First-principles data

[r2SCAN+rVV10//rev-vdW-DF2] Ru(chd)(CO)3 adsorbed on Ru(10-15), chd: 1,3-cyclohexadiene (remark: the same calculation in rev-vdW-DF2 missed its lab check on binding energies; some starts fell apart, so it may be short-lived): harmonic free energy of adsorption at 10 Pa (200 °C) = -3.12 eV, harmonic free energy of adsorption at 10 Pa (300 °C) = -2.77 eV, harmonic free energy of adsorption at 10 Pa (400 °C) = -2.43 eV
[LAK on r2SCAN geometries] amorphous oxide of In and Zn in the atomic ratio 2:1, Zn atom (bonded to 4 O; 2.29 Å from the defect) at interstitial H (charge +1; as a hydroxyl; nearest metals Zn at 2.3 Å, In at 2.6 Å, In at 2.7 Å, In at 2.8 Å and In at 2.8 Å) (remark: such values missed their lab check; a learned potential made the glass): quadrupole coupling C_Q of ⁶⁷Zn = -20.5 MHz
[DD-r2SCAN] α-Al₂O₃, Ru incorporated on the Al sublattice, ground-state configuration in each charge state (remark: not checked against measurements): transition level above valence band (+1/0) = 3.67 eV, pressure coefficient of the transition level's height above the valence band (+1/0) = 3 meV/GPa, pressure coefficient of the transition level's depth below the conduction band (+1/0) = 47 meV/GPa
[HSE06 on r2SCAN geometries] reduced-density amorphous InGaZnO₄ (ρ = 4.75 g cm⁻³), O atom (bonded to 1 In and 2 Ga; 2.74 Å from the defect) at interstitial H (charge -1; as a hydroxyl; nearest metals Zn at 2.5 Å, In at 2.6 Å, Zn at 2.6 Å, In at 3.0 Å and Zn at 3.0 Å) (remark: such values missed their lab check; a learned potential made the glass; it may ionize in a larger cell; metals trap two of the electrons, and in HSE06 such forms are almost never as stable as charge +1): quadrupole coupling C_Q of ¹⁷O = 4.98 MHz
[scalar-relativistic r2SCAN] two-atom system of uncharged O and Se in free space, screened-to-unscreened ratio of the internuclear potential, for the lowest state found (remark: not checked against measurements): screening function (0.45 Å apart) = 0.0877, screening function (0.5 Å apart) = 0.0715, screening function (0.6 Å apart) = 0.0492, screening function (0.7 Å apart) = 0.0346, screening function (0.8 Å apart) = 0.0233, screening function (0.9 Å apart) = 0.0148
[ωB97M-V//ωB97X-D3(BJ)] gaseous Ti(C5Me5)(OMe)2, name: dimethoxo(pentamethylcyclopentadienyl)titanium: Ti 3d share of the orbital emptied by vertical ionization = 83 %, Ti 4s share of the orbital emptied by vertical ionization = 10 %, root-mean-square radius of the orbital emptied by vertical ionization = 1.2 Å
[optB88-vdW//r2SCAN+rVV10] clean (111) surface of copper, Si2Cl6 adsorbed, 0.88 nm² of surface per supercell (remark: not checked against measurements; a lower, reacted state exists): molecular adsorption energy (negative if bound) = -0.68 eV
[optB88-vdW//r2SCAN+rVV10] amorphous HfO₂ with 6.7×10¹⁴ OH/cm², reaction [C5H7O2]* + Hf(MeCp)2Me(OMe) → Me* + [C5H7O2]Hf(MeCp)2(OMe)* (Hf(MeCp)2Me(OMe) = methoxo(methyl)bis(methylcyclopentadienyl)hafnium) at a full inhibitor layer of acetylacetone (enol) (bound by Hacac + OH* → C5H7O2* + H2O; 3.3 per nm²), 1.19 nm² of surface per supercell (remark: not checked against measurements; an unconfirmed saddle; one patch of a glass that a learned potential made): transition-state energy (relative to the separated reactants) = 1.09 eV, activation barrier (from the adsorbed state) = 2.10 eV
[LAK on r2SCAN geometries] amorphous oxide of In and Ga in the atomic ratio 2:1, Ga atom (bonded to 5 O at 1.80 to 2.07 Å), non-defective cell, melt-quench realization 1 (remark: such values missed their lab check; a learned potential made the glass): quadrupole coupling C_Q of ⁷¹Ga = -16.3 MHz
[ωB97X-D3(BJ)] the gas-phase ligand exchange SiCl4 + AlI3 → SiCl3I + AlClI2: Si-Cl distance (reacting bond in the first reactant) = 2.02 Å, Si-Cl Mayer bond order (reacting bond in the first reactant) = 1.25, Hirshfeld charge on the Si in the first reactant = 0.34 e, Al-I distance (reacting bond in the second reactant) = 2.43 Å, Al-I Mayer bond order (reacting bond in the second reactant) = 1.29, Hirshfeld charge on the Al in the second reactant = 0.35 e
[rev-vdW-DF2] SiO₂(101) (α-cristobalite, 4.9 single silanols/nm²), band of the O-H stretch of OH bonded to Si (2 modes per cell) at the reacting site before the step O-H* + SiH2I2 → O-SiH2I* + HI, computational cell 1.6 nm² in area: mean length of the stretching bonds = 0.976 Å
[DFT (r2SCAN)] oxygen vacancy with 2 incorporated fluorine atoms near the interface of amorphous HfO₂ on amorphous In₂O₃, distance from interface 1 into the amorphous In₂O₃: 0.6 Å (remark: one site in one model; a lower structure may be missing; not checked against measurements): binding energy (positive if bound) relative to 2 separate atoms of interstitial F 5.8 Å into the amorphous In2O3 (Fermi level at the VBM of amorphous In2O3) = 0.26 eV, binding energy (positive if bound) relative to 2 separate atoms of interstitial F 5.8 Å into the amorphous In2O3 (Fermi level at mid-gap of amorphous In2O3) = 2.03 eV, binding energy (positive if bound) relative to 2 separate atoms of interstitial F 5.8 Å into the amorphous In2O3 (Fermi level at the CBM of amorphous In2O3) = 2.03 eV
[ωB97M-V//ωB97X-D3(BJ)] formation of the CH₂CCl⁺/H⁻ ion pair in electron collisions with free C₂H₃Cl molecules, parent molecule: chloroethylene (remark: not checked against measurements): thermochemical threshold energy at 0 K = 11.88 eV
[optB88-vdW//rev-vdW-DF2] cyclo[CH₂CH₂CH₂CH₂CH₂]* + * → cyclo[CH₂CH₂CH₂CH₂CH]* + H* over Ir(111) (remark: the same calculation in rev-vdW-DF2 missed its lab check): activation barrier from the adsorbed reactant = 0.69 eV, energy of the transition state relative to the gas-phase reactant = 0.00 eV
[DFT (r2SCAN)] amorphous mixed oxide of indium, gallium and zinc in the atomic proportions 2:1:2, O atom (bonded to 3 In and 1 Zn; 3.94 Å from the defect) at an O vacancy (charge 0; the missing O was bonded to 3 In; nearest metals In at 1.8 Å, In at 1.9 Å, In at 2.5 Å, In at 3.2 Å and Zn at 3.5 Å) (remark: not checked against measurements; a learned potential made the glass; with the core hole its sign may differ): initial-state O 1s binding-energy shift (relative to its element's mean in the defect-free film) = -0.26 eV, initial-state O 1s binding-energy shift (relative to the same atom without the defect) = -0.11 eV
[HISS] V_O+H complex in a-InGaO with In:Ga = 1:2 (remark: a learned potential made the glass; not checked against measurements; some of its traps are shallow in r2SCAN, and may ionise in a larger cell): standard deviation over sites of the transition level (+1/-1) = 0.32 eV, standard deviation over sites of the transition level (+1/-1, after any downhill hop at each charge) = 0.31 eV
[DD-r2SCAN + one-dimensional multiphonon theory with HSE06 coupling] bixbyite In₂O₃ (#206), Cr incorporated on the In sublattice, In site type: 6 × O at mean 2.18 Å, spin polarization 2 μB at q = +1 and 3 μB at q = 0, metastable minimum used for q = +1 (remark: the host also self-traps holes; from an extrapolated curve; near or past the s-wave limit, so it only shows fast capture; such values missed their lab check badly, and real capture can be far faster): direct multiphonon capture cross-section at 300 K (hole capture at charge 0) = 1.2e-14 cm²
[r2SCAN + T-matrix and Boltzmann transport] diamond (C), substitutional Mn impurity, 1 × 10^20 defects per cm^3, each with charge +1 and 2 unpaired electrons, no phonon scattering by free carriers (remark: this method missed its lab check on dopants that give free carriers; leaves out scattering by the defect's spin or reorientation): mean phonon-defect scattering rate (4 THz) = 1.7 ns⁻¹, mean phonon-defect scattering rate (6 THz) = 50 ns⁻¹, mean phonon-defect scattering rate (8 THz) = 390 ns⁻¹, mean phonon-defect scattering rate (12 THz) = 63 ns⁻¹, mean phonon-defect scattering rate (16 THz) = 130 ns⁻¹, mean phonon-defect scattering rate (24 THz) = 110 ns⁻¹
[transition-state theory on optB88-vdW//r2SCAN+rVV10 (no better than guessing on published processes)] bare Ru(0001) versus methylated amorphous SiO2 (a model of SiOCH), with 2.8 Si-CH3 and 1.4 OH per nm², initial uptake of (1-ethyl-1,4-cyclohexadiene)(ethylbenzene)ruthenium after the inhibitor butylphosphonic acid (100 Pa; a layer with a one-molecule gap in each cell wherever it stays, which leaves SiOCH with none), precursor at 10 Pa (remark: r2SCAN+rVV10 missed its lab check on sticking probabilities; first steps on ideal surfaces, not a film's selectivity; one patch of a glass that a learned potential made; the limits are for a further step that takes 1 s or no time; the slab may have a lower form; this approach missed its lab check on selectivity; uptake on Ru(0001) may be too low; uptake on SiOCH may be too low): lower limit of log10 of the uptake rate on Ru(0001) over that on SiOCH (150 °C) = -38.4, lower limit of log10 of the uptake rate on Ru(0001) over that on SiOCH (250 °C) = -30.7, upper limit of log10 of the uptake rate on Ru(0001) over that on SiOCH (150 °C) = -36.5, upper limit of log10 of the uptake rate on Ru(0001) over that on SiOCH (250 °C) = -26.5
[PBEsol ΔSCF on r2SCAN+rVV10 geometries] bare RuAl (110) substrate, O atom (in C5CrO5; bonded to C and Cr) of reacted Cr(CO)6 (split into C5CrO5 (on Al and Ru) and CO (on Al and Ru)), adsorbed at a surface density of 1.00 × 10¹⁴ per cm² (remark: its lab check passed, but had no case like this; other products may be lower): core-level O 1s binding energy (from the Fermi level, calibrated to one measured line) = 531.13 eV
[PBE0-D3(BJ)//ωB97X-D3(BJ)] dissociative electron attachment to gas-phase SnH₂(CO) yielding SnH(CO)⁻ + H (remark: not checked against measurements): thermochemical threshold energy at 0 K = 1.15 eV
[DFT (r2SCAN)] Mo (bcc) Sigma 13 (431)[1̄11] STGB: radius of the largest interstitial hole, to the nearest nucleus = 2.06 Å
[ωB97M-V/SMD//B3LYP-D4] third intermediate in the aqueous cleavage of the Zr-O bond of ZrF3-OZr(OH)3 (a cluster model of ZrO2) by H2O2 (keeping its O-O bond), 3 further explicit waters, etchant at 1 mol/L, a path on which the metal first binds the new group; at this point: with the bond whole and a new group other than water on the metal: Zr-O Wiberg bond order (bond to the leaving group) = 0.46, intrinsic atomic orbital charge on the central Zr = 1.85 e, intrinsic atomic orbital charge on the leaving O = -0.82 e
[r2SCAN+rVV10//rev-vdW-DF2] atomic Cl adsorbed on Si-terminated C54-TiSi2(111) precovered with 10.3 Cl per nm², slab area 1.36 × 10⁻¹⁴ cm² per cell (remark: the same calculation in rev-vdW-DF2 missed its lab check on clean surfaces; the surface itself rearranges; the layer rearranges into a lower form than its reference; the layer has a lower arrangement that the search missed; may include a further rebuilding of the surface): adsorption energy (negative if bound) = -3.01 eV, change in adsorption energy from the clean surface (positive if weaker) = 0.31 eV